Calculated properties

Q: What does r2SCAN meta-GGA give for cubic ZrTiMoCu in No. 216?
A: The volume-specific absorption cross-section σ_abs/V of a small sphere in H₂O (400–700 nm) is 12 μm²/μm³ and the volume-specific absorption cross-section σ_abs/V of a small sphere in H₂O (700–1350 nm) is 3.5 μm²/μm³.